Calculated properties

We ran r²SCAN+rVV10 on the (001) surface of GeIrSe (space group P21/c) and found that its surface energy is 1.42 J/m2.